Computed values

1. Sc₂MnCuSn₄ (Amm2), on the lattice of Sc2MnCuGa4: PBEsol+DMFT calculated band-gap energy 0.00 eV
2. Ti₂Ir (Fd3̄m), +2.4% biaxial strain in the (111) plane: mBEEF calculated band-gap energy 0.00 eV
3. Y₃NiLiCuAl₃ (P6̄2c), +2.4% biaxial strain in the (0001) plane: hybrid DFT (HSE06) calculated band-gap energy 0.00 eV
4. C3H12GaN (R3m), at 6 GPa: r²SCAN+D3(BJ) calculated band-gap energy 5.66 eV
5. Bi₆O₈S (R3̄): DFT (PBEsol) calculated band-gap energy 1.84 eV
6. TiPtSi (P63mc): DFT (PBEsol) calculated band-gap energy 0.00 eV
7. CS2 (Cmce): DSH calculated band-gap energy 5.98 eV
8. Na₃Ag₃Sb₂ (R3̄m): GW (G0W0@r²SCAN) calculated band-gap energy 0.69 eV